DFT results

r2SCAN+rVV10 run on one F atom on free-standing monolayer 1H-MoS2 with O in place of one S of the upper face, at the transition state for passing through finished: strain energy of the sheet = 1.98 eV, total magnetization = 1 Bohr magnetons
r2SCAN+rVV10 run on one Al atom on a free-standing 1H-MoS2 monolayer with an S tetravacancy, two adjacent sites vacant in both the top and bottom faces, at the transition state for passing through finished: distortion energy of the sheet = 3.06 eV
r2SCAN+rVV10 run on one Ca atom on free-standing graphene with a N-substituted C monovacancy (3 N atoms replacing the rim atoms), at the transition state for passing through finished: distortion energy of the sheet = 7.04 eV
r2SCAN+rVV10 run on single Ru atom on freestanding pristine monolayer 1H-MoSe2, at the transition state for passing through finished: distortion energy of the sheet = 4.32 eV
r2SCAN+rVV10 run on one Ru atom on free-standing pristine monolayer 1H-WSe2, at 2% biaxial tension, at the transition state for passing through finished: distortion energy of the sheet = 3.86 eV
rev-vdW-DF2 run on one Ta atom on free-standing monolayer 1H-NbS2 with one S vacancy in the upper face, at the transition state for passing through finished: distortion energy of the sheet = 3.46 eV
r2SCAN+rVV10 run on single Sc atom on free-standing ML 1H-WSe2 with one empty Se column, at the transition state for passing through finished: distortion energy of the sheet = 4.16 eV
r2SCAN+rVV10 run on one Bi atom on a free-standing 1H-MoSe2 sheet with a MoSe3 vacancy complex cut from the top side, three Se neighbours of the missing Mo being absent, at the transition state for passing through finished: distortion energy of the sheet = 1.92 eV
r2SCAN+rVV10 run on one Ne atom on free-standing graphene with a 21.8° tilt boundary of pentagons and heptagons, at the transition state for passing through finished: strain energy of the sheet = 3.67 eV, total magnetization = 0.00 Bohr magnetons
r2SCAN+rVV10 run on single Ti atom on freestanding pristine monolayer 1H-MoTe2, at the transition state for passing through finished: distortion energy of the sheet = 3.17 eV
r2SCAN+rVV10 run on one Zn atom on a substrate-free 1H-WS2 single layer with an isolated S vacancy in the upper atomic plane of S, at the transition state for passing through finished: distortion energy of the sheet = 6.91 eV
r2SCAN+rVV10 run on single Li atom on free-standing ML 1H-WS2 with one empty S column, at the transition state for passing through (remark: the path crosses beside the opening) finished: distortion energy of the sheet = 2.45 eV
r2SCAN+rVV10 run on single Ta atom on S-deficient freestanding monolayer GaS, one S atom removed from the top surface, at the transition state for passing through (remark: the top is a crossing of two electronic states) finished: distortion energy of the sheet = 0.91 eV
r2SCAN+rVV10 run on atomic Xe (one atom) on free-standing graphene with a single-ring hexavacancy lined by 6 N atoms in place of its rim carbons, at the transition state for passing through finished: strain energy of the sheet = 0.15 eV, total magnetization = 0.00 Bohr magnetons
r2SCAN+rVV10 run on one Bi atom on free-standing monolayer 1T-ZrS2 with one S vacancy in the upper face, at the transition state for passing through finished: distortion energy of the sheet = 4.69 eV
r2SCAN+rVV10 run on single strontium adatom on a suspended hexagonal SiO2 bilayer without defects, at the transition state for passing through finished: distortion energy of the sheet = 0.64 eV
rev-vdW-DF2 run on Cu single atom on defective free-standing 1H-TaS2 monolayer with one missing Ta atom, at the transition state for passing through finished: distortion energy of the sheet = 0.30 eV
r2SCAN+rVV10 run on one K atom on free-standing monolayer h-BN with a four-atom hole (one N and its three neighbours), at the transition state for passing through finished: distortion energy of the sheet = 0.27 eV
r2SCAN+rVV10 run on one In adatom on free-standing monolayer h-BN with a four-atom hole (one N and its three neighbours) whose 6 rim atoms each carry one H, at the transition state for passing through finished: distortion energy of the sheet = 0.87 eV
r2SCAN+rVV10 run on isolated Pb atom on a suspended pristine 1T-HfSe2 monolayer, at the transition state for passing through finished: distortion energy of the sheet = 4.22 eV
r2SCAN+rVV10 run on lone manganese atom on a free-standing one-layer 1H-WSe2 membrane with a top-side Se vacancy dimer, at the transition state for passing through finished: distortion energy of the sheet = 4.30 eV
r2SCAN+rVV10 run on lone lithium atom on a free-standing one-layer 1H-MoS2 membrane with a top-side S vacancy dimer, at the transition state for passing through finished: distortion energy of the sheet = 4.57 eV
r2SCAN+rVV10 run on one Cr atom on free-standing monolayer 1H-MoS2 with three empty S columns about one ring, at the transition state for passing through finished: distortion energy of the sheet = 1.72 eV
r2SCAN+rVV10 run on one Re atom on free-standing pristine monolayer 1H-MoTe2, at the transition state for passing through finished: distortion energy of the sheet = 1.52 eV